* W(110) (clean surface), S atom (bonded to 3 O and C) of intact adsorbed MeSO3H, coverage 0.88 per nm²: RPBE ΔSCF on r2SCAN+rVV10 geometries (remark: not checked against measurements; at best metastable, as a reacted form is lower) core-level S 2p3/2 binding-energy shift (relative to S bonded to 3 O and C in gaseous MeSO3H, after adding the adsorbate-free surface's work function) -1.27 eV
* bare GaN(10-10) surface, S atom (bonded to H and C, and to Ga of the surface) of intact adsorbed EtSH, coverage 1.01 per nm²: PBEsol ΔSCF on r2SCAN+rVV10 geometries (remark: not checked against measurements; at best metastable, as a reacted form is lower) S 2p3/2 binding energy minus that of S attached to H and C in gaseous CH3CH2SH 0.15 eV
* α-cristobalite SiO2(101) with 4.9 single silanols per nm², S atom (in C6H17HfN2S; bonded to H and Hf; accepting an H bond from O) of the adsorbed product of the step O-Hf(NEtMe)3* + H2S → O-Hf(NEtMe)2(SH)* + HNEtMe (earlier: Hf(NEtMe)4 binds at O-H and loses NEtMe as HNEtMe), coverage 0.61 per nm²: HSE06 ΔSCF on r2SCAN+rVV10 geometries (remark: not checked against measurements; the product may have lower forms) S 2p3/2 binding energy shift relative to S bonded to 2 H in gas-phase H2S -2.66 eV
* Cu(111) (clean surface), S atom (bonded to 4 F, and to Cu of the surface) of intact adsorbed SF4, coverage 1.14 per nm²: r2SCAN ΔSCF on r2SCAN+rVV10 geometries (remark: not checked against measurements) work-function-corrected S 2p3/2 binding energy shift vs. S with 4 bonded F neighbours in SF4 vapour (Φ of the adsorbate-free surface added) -4.68 eV, S 2p3/2 binding-energy shift excluding final-state relaxation, with the pre-adsorption surface work function added (reference: S bonded to 4 F in gas-phase SF4) 0.22 eV, final-state (FS) term of the S 2p3/2 CLS (ref. S bound to 4 F in SF4 gas, adsorbate-free surface WF added) -4.90 eV